DFT results

EuBa3Br4F4 [No. 99] by r²SCAN+rVV10 shifted to the HSE06 gap -> onset of direct absorption at 1 per μm 4.39 eV, calculated onset above band gap 1.10 eV, onset of direct absorption at 10 per μm 8.43 eV, direct absorption at 589 nm 0.00 per μm, efficiency of an ideal solar cell 0.5 μm thick by direct absorption 0.3 %